First-principles data

pristine α-Al2O3(0001), band of the antisymmetric N-C stretch of CH3 bonded to N (one mode per cell) at the reacting site after the step SiMe3(NMe2) → SiMe3* + NMe2*, simulation cell of 1.4 nm² / PBEsol (remark: such values missed their lab check in r2SCAN+rVV10; other bonds also changed, which the equation doesn't show; the product may have lower forms) / vibrational frequency in the harmonic approximation 1185 cm⁻¹
clean Si(100)-p(2×2) with buckled dimers, band of the C-C stretch of CH bonded to two C and Hf (mixed with the rock of CH3 bonded to N; the lower in wavenumber of 2 such; one mode per cell) at the reacting site after the step HfCp(NMe2)3 → Hf(C5H5)(NMe2)2* + NMe2*, simulation cell of 1.2 nm² / PBEsol (remark: the product may have lower forms) / vibrational frequency in the harmonic approximation 1128 cm⁻¹
wurtzite GaN (space group #186), Mn incorporated on the Ga sublattice next to S incorporated on the N sublattice (Mn_Ga–S_N), charge +1, Cs symmetry, local vibrational mode: the highest of 3, in a phonon gap / PBEsol at r²SCAN's lattice (remark: its lab check passed, but had no case like this) / vibrational frequency in the harmonic approximation 392 cm⁻¹
α-cristobalite SiO2(101) with 4.9 single silanols per nm², band of the bend of OH bonded to Ge (the higher in wavenumber of 2 such; one mode per cell) at the reacting site after the step Ge-O-H* + HfCl4 → Ge-O-HfCl3* + HCl (earlier: GeCl4 binds at O-H and loses Cl as HCl, then H2O replaces the grafted group's Cl with OH, releasing HCl (three times)), 1.6 nm² cell / rev-vdW-DF2 (remark: such values missed their lab check in r2SCAN+rVV10; the product may have lower forms) / vibrational frequency in the harmonic approximation 1254 cm⁻¹
wurtzite ZnO (space group #186), Li incorporated on the Zn sublattice next to an interstitial Li atom (Li_Zn–Li_i), charge 0, Cs symmetry, local vibrational mode: the 2nd highest of 8, shared by the defect's Li and Li / HSE06 at r²SCAN's lattice (remark: its lab check passed, but had no case like this; the structure may be metastable in r2SCAN) / vibrational frequency in the harmonic approximation 654 cm⁻¹
β-Si3N4(0001) with 6.0 NH2 and 6.0 NH per nm², loss peak (mostly the antisymmetric N-H stretch of weakly hydrogen-bonded NH2 bonded to Si) in the infrared difference spectrum (after less before, reacting groups only, field normal to the surface, 20 cm-1 line width) of the step N-H* + SiPh(OMe)3 → N-SiPh(OMe)2* + MeOH, 1.5 nm² cell / r²SCAN+rVV10 (remark: such values missed their lab check in r2SCAN+rVV10; the product may have lower forms) / vibrational frequency in the harmonic approximation 3605 cm⁻¹
cubic Y2O3 (space group Ia-3), Al on Y's site next to Zr on Y's site, charge +2, C1 symmetry, further mode above the host's phonon bands: the only one, largest on an O with 1 Zr, 2 Y, 1 O and 1 Al as neighbours / r2SCAN / vibrational frequency in the harmonic approximation 665 cm⁻¹
tetragonal ZrSiO4 (space group #141), Y incorporated on the Zr sublattice next to an interstitial H atom (Y_Zr–H_i), charge 0, C1 symmetry, local vibrational mode: the 3rd highest of 4, in a phonon gap / HSE06 at r²SCAN's lattice (remark: its lab check passed, but had no case like this; the structure may be metastable in r2SCAN) / vibrational frequency in the harmonic approximation 789 cm⁻¹
bare Ru(0001), band of the umbrella of CH3 bonded to three Ru (one mode per cell) at the reacting site after the step GaMe3 → GaMe2* + Me*, 1.0 nm² cell / rev-vdW-DF2 (remark: such values missed their lab check in r2SCAN+rVV10; the product may have lower forms) / vibrational frequency in the harmonic approximation 1158 cm⁻¹
hexagonal La2O3, Si incorporated on the La sublattice next to Sr incorporated on the La sublattice (Si_La–Sr_La), charge -2, C1 symmetry, local vibrational mode: the 2nd highest of 2, mainly a stretch of O-Si / RPBE at r²SCAN's lattice (remark: its lab check passed, but had no case like this; the structure may be metastable in r2SCAN) / vibrational frequency in the harmonic approximation 646 cm⁻¹
clean Co(0001), band of the antisymmetric Mo-Cl stretch of Cl bonded to Co and Mo (one mode per cell) at the reacting site after the step MoCl5 → MoCl4* + Cl*, simulation cell of 0.8 nm² / r²SCAN+rVV10 (remark: such values missed their lab check in r2SCAN+rVV10; the product may have lower forms) / vibrational frequency in the harmonic approximation 308 cm⁻¹
orthorhombic HfO2 (space group #29), C incorporated on the O sublattice next to La incorporated on the Hf sublattice (C_O–La_Hf), charge -1, at a 4-fold site of O, C1 symmetry, local vibrational mode: the only one, an asymmetric Hf-C-Hf stretch / PBEsol at r²SCAN's lattice (remark: its lab check passed, but had no case like this) / vibrational frequency in the harmonic approximation 859 cm⁻¹
wurtzite AlN (space group P63mc), Ge on Al's site next to interstitial N, charge 0, Cs symmetry, local vibrational mode: the only one, an asymmetric N-N-Ge stretch / HSE06 at r²SCAN's lattice / vibrational frequency in the harmonic approximation 1191 cm⁻¹
clean Mo(110), band of the C-C stretch of CH bonded to two C and Co (mixed with the bend of CH bonded to two C and Co; the higher in wavenumber of 2 such; 2 modes per cell) at the reacting site after the step CoCp(CO)2 → Co(C5H5)(CO)* + CO*, simulation cell of 1.1 nm² / rev-vdW-DF2 (remark: such values missed their lab check in r2SCAN+rVV10; the product may have lower forms) / intensity-weighted centroid of the harmonic frequencies 1328 cm⁻¹
zinc blende CdTe, As incorporated on the Te sublattice next to P incorporated on the Te sublattice (As_Te–P_Te), charge +1, Cs symmetry, local vibrational mode: the 3rd highest of 4 / RPBE at r²SCAN's lattice / harmonic wavenumber for a supercell of 64 lattice sites with single-k-point sampling 250 cm⁻¹
4H-SiC, Si antisite on the C site next to an interstitial N atom (Si_C–N_i), 4H polytype, charge +1, C1 symmetry, local vibrational mode: the 5th highest of 5, in a phonon gap / r2SCAN (remark: its lab check passed, but had no case like this) / vibrational frequency in the harmonic approximation 657 cm⁻¹ / ω_harm (defect ²⁸Si → ³⁰Si) 653 cm⁻¹
bixbyite In2O3 (space group Ia-3), Ga on In's site next to Si on In's site, charge +1, C1 symmetry, local vibrational mode: the highest of 4 found about its light atoms, mainly a stretch of O-Si / HSE06 at r²SCAN's lattice (remark: its lab check passed, but had no case like this) / vibrational frequency in the harmonic approximation 828 cm⁻¹
zinc blende InP (space group #216), Be incorporated on the In sublattice next to a P antisite on the In site (Be_In–P_In), charge +1, Cs symmetry, local vibrational mode: the 12th highest of 14 found about its light atoms, in a phonon gap / r2SCAN (remark: its lab check passed, but had no case like this; further local modes may be missing; the cell may be too small) / vibrational frequency in the harmonic approximation 219 cm⁻¹
zinc-blende GaP (space group F-43m), N on P's site next to a vacancy of P, charge -1, C1 symmetry, local vibrational mode: the 3rd highest of 3 / PBEsol at r²SCAN's lattice / harmonic wavenumber for a supercell of 64 lattice sites with single-k-point sampling 421 cm⁻¹
clean Al(111), band of the C-C stretch of CH bonded to two C and Ru (mixed with the bend of CH bonded to two C and Ru; the higher in wavenumber of 2 such; 2 modes per cell) at the reacting site after the step RuCp2 → Ru(C5H5)* + C5H5*, simulation cell of 1.1 nm² / PBEsol (remark: such values missed their lab check in r2SCAN+rVV10; the product may have lower forms) / intensity-weighted centroid of the harmonic frequencies 1346 cm⁻¹
amorphous InGaZnO4 with 6.9 OH/nm², band of the O-H stretch of hydrogen-bonded OH bonded to Ga and In (the higher in wavenumber of 2 such; one mode per cell) at the reacting site after the step O-H* + MoO2Cl2 → O-MoO2Cl* + HCl, simulation cell of 1.2 nm² / r²SCAN+rVV10 (remark: such values missed their lab check in r2SCAN+rVV10; one small patch, and a learned potential made the glass; the product may have lower forms) / vibrational frequency in the harmonic approximation 3409 cm⁻¹ / harmonic band position after H → D exchange 2486 cm⁻¹
2H-MoS2 (space group #194), F incorporated on the S sublattice next to an interstitial H atom (F_S–H_i), 2H polytype, at the measured lattice, charge -1, Cs symmetry, local vibrational mode: the highest of 4 / RPBE / vibrational frequency in the harmonic approximation 1200 cm⁻¹
quartz-type GeO2, N incorporated on the O sublattice next to an interstitial H atom (N_O–H_i), charge +1, C1 symmetry, local vibrational mode: the 3rd highest of 3, an asymmetric Ge-N-Ge stretch, in a phonon gap / HSE06 at r²SCAN's lattice (remark: its lab check passed, but had no case like this) / vibrational frequency in the harmonic approximation 667 cm⁻¹
HfZrO4 (space group Pc), Si on Hf's site next to W on Hf's site, polar orthorhombic phase, Hf and Zr in alternate (001) planes, charge +2, C1 symmetry, local vibrational mode: the 2nd highest of 3 found about its light atoms, mainly a stretch of O-Si / PBEsol at r²SCAN's lattice (remark: its lab check passed, but had no case like this) / harmonic wavenumber for a supercell of 96 lattice sites with single-k-point sampling 866 cm⁻¹
zinc blende ZnS, Al incorporated on the Zn sublattice next to Na incorporated on the Zn sublattice (Al_Zn–Na_Zn), charge 0, Cs symmetry, local vibrational mode: the 2nd highest of 5 found about its light atoms, mainly a stretch of S-Al / HSE06 at r²SCAN's lattice (remark: the defect has a further local mode, which wasn't calculated) / harmonic wavenumber for a supercell of 64 lattice sites with single-k-point sampling 441 cm⁻¹
cubic BN (space group #216), interstitial H atom next to an interstitial H atom (H_i–H_i), charge 0, C3v symmetry, local vibrational mode: the 3rd highest of 3, a bend or wag of H across its bond to B, 2-fold degenerate / RPBE at r²SCAN's lattice / vibrational frequency in the harmonic approximation 1844 cm⁻¹
CuAu-I ordered InGaAs2 (space group P-4m2), Sn on In's site next to interstitial H, In and Ga in alternate (001) planes (the real alloy is mostly random), charge 0, Cs symmetry, local vibrational mode: the 3rd highest of 3, a bend or wag of H across its bond to Sn / PBEsol at r²SCAN's lattice / harmonic wavenumber for a supercell of 64 lattice sites with single-k-point sampling 607 cm⁻¹